Computed values

hexagonal Lu6WBi2 [P-62m, hexagonal]
functional: r2SCAN, harmonic
lowest Γ-point optical phonon frequency (r2SCAN, negative if imaginary): 67 cm-1
r2SCAN wavenumber of the highest optical mode at Γ excluding the non-analytical term: 171 cm-1
DFT (r2SCAN) frequency of the lowest-lying period-doubling lattice mode (imaginary taken as negative): 35 cm-1
r2SCAN most negative phonon frequency (0 if no imaginary modes): 0 cm-1
maximum phonon wavenumber at the r2SCAN level: 183 cm-1
average phonon frequency ⟨ω⟩ calculated with r2SCAN: 96 cm-1

tetragonal Ba24CoSn7O40 [I-4, tetragonal]
functional: r²SCAN
G: 30 GPa
Young's modulus (Y): 74 GPa

monoclinic Y5BiTe5 [C2/m, monoclinic]
functional: r2SCAN+rVV10, quasi-harmonic to first order
average linear CTE at 300 K (r2SCAN): 10.8 ppm/°C
average linear thermal expansion coefficient from 300 to 1000 K calculated with r2SCAN: 11.2 ppm/°C
Grüneisen γ (300 K, r²SCAN): 1.30
isochoric temperature derivative of pressure at 300 K from r2SCAN: 1.67 MPa/K

(103)-oriented tetragonal La2O surface [P4/mmm, tetragonal]
functional: r2SCAN+rVV10
surface formation energy: 1.04 J m-2